formula	symmetry	expt.	functional	remark	calculated band gap E_g [eV]
Y4TiSi2O9F6	Cmcm	-	r2SCAN+rVV10	-	3.3
Y16ZnRu15O48	P-1	-	HSE06	-	0.3
MgHgSi2P4	I-4	-	HSE06	-	2.2
Ba5La3Ga4O16	P1	-	r2SCAN+rVV10	-	0.0
CuGe12Si16As3	P1	-	evGW0	-	0.6
Ag24Mg7CdF48	P-1	-	r2SCAN	-	0.3
KHo2CuSe4	Cmcm	-	HSE06	4f levels left out	1.7
cubic ZnS	-	band gap 3.7 eV (zincblende, 300 K)	G0W0 with spin-orbit coupling	-	3.7
Al7SbC32N16H32Br24	C2	-	r2SCAN+D4	-	1.8
langasite-type La3Ga5ZrO14	-	-	HSE06	-	5.6
Gd3Ga	Pm-3m	-	r2SCAN	-	0.0
Gd3CdAlS7	P63	-	r2SCAN	-	2.5
Mg2MoO5	C2/m	-	HSE06	-	4.3
BeTe	P4/nmm	BeTe (zinc blende, F-43m): band gap 2.8 eV (300 K, indirect, optical reflection)	r2SCAN+rVV10	-	2.2
Te2O5	P21	-	r2SCAN	-	2.4
InGaSe3	P61	-	HSE06	-	2.3